TiFeAl in No. 62 was studied in r2SCAN, where its magnetisation μ_0M equals 0.26 T and its spin polarisation P(E_F) equals -39 %. Cd5MnCl12 in No. 12 was studied in r²SCAN+U+rVV10, where its magnetisation μ_0M equals 0.13 T. Within r2SCAN, Cs3AgCa2F9 in No. 12 is found to have a magnetisation μ_0M of 0.043 T. Rb2CePuSe4 in No. 10 was studied in r²SCAN+rVV10, where its magnetisation μ_0M equals 0.27 T. MgVRhIr in F-43m was studied in r2SCAN, where its magnetisation μ_0M equals 0.21 T and its spin polarisation P(E_F) equals 98 %. HfMnCo2 in No. 225 was studied in r2SCAN, where its magnetisation μ_0M equals 1.09 T and its spin polarisation P(E_F) equals 64 %. TiSbSe3 in Pnma was studied in r²SCAN+rVV10, where its magnetisation μ_0M equals 0.095 T and its spin polarisation P(E_F) equals 100 %. Li5NiSi2O8 in C2 was studied in r²SCAN+U, where its magnetisation μ_0M equals 0.21 T. La2AgGa in No. 225 was studied in r2SCAN, where its magnetisation μ_0M equals 0.029 T and its spin polarisation P(E_F) equals 35 %. Within r2SCAN, Ba4CaPa3O12 in No. 229 is found to have a magnetisation μ_0M of 0.011 T and a spin polarisation P(E_F) of 33 %. Pb2Cu3Cl8 in C2/m was studied in r²SCAN+rVV10, where its magnetisation μ_0M equals 0.037 T and its spin polarisation P(E_F) equals -100 %. Sc5AuSb2 in Pbam was studied in r2SCAN, where its magnetisation μ_0M equals 0.096 T and its spin polarisation P(E_F) equals 24 %. Within r2SCAN, Ni12Al4C in P4/mmm is found to have a magnetisation μ_0M of 0.13 T and a spin polarisation P(E_F) of -25 %. NaCa2MoF8 in No. 65 was studied in r²SCAN+U, where its magnetisation μ_0M equals 0.19 T. KCaCrO4 in No. 11 was studied in r²SCAN+U, where its magnetisation μ_0M equals 0.10 T. Bi2MgRhO6 in No. 14 was studied in r2SCAN, where its magnetisation μ_0M equals 0.095 T and its spin polarisation P(E_F) equals -85 %. Within r2SCAN, Sc2Mn3Rh in No. 194 is found to have a magnetisation μ_0M of 0.29 T and a spin polarisation P(E_F) of -20 %. Within r2SCAN, Ba2SrMg in No. 99 is found to have a magnetisation μ_0M of 0.013 T and a spin polarisation P(E_F) of 33 %. Ni2Zn in C2/m was studied in r2SCAN, where its magnetisation μ_0M equals 0.19 T and its spin polarisation P(E_F) equals -38 %. Within r2SCAN, Ni2Pt8Cu in No. 12 is found to have a magnetisation μ_0M of 0.28 T and a spin polarisation P(E_F) of -22 %. Within r2SCAN, Ba8AuZn2 in No. 12 is found to have a magnetisation μ_0M of 0.014 T and a spin polarisation P(E_F) of -16 %. Cu3MnSe4 in No. 215 was studied in r2SCAN, where its magnetisation μ_0M equals 0.13 T and its spin polarisation P(E_F) equals 100 %. Zr4FeSi in No. 124 was studied in r2SCAN, where its magnetisation μ_0M equals 0.083 T and its spin polarisation P(E_F) equals -2 %. La3YBi3 in No. 198 was studied in r²SCAN+rVV10, where its magnetisation μ_0M equals 0.14 T and its spin polarisation P(E_F) equals -6 %.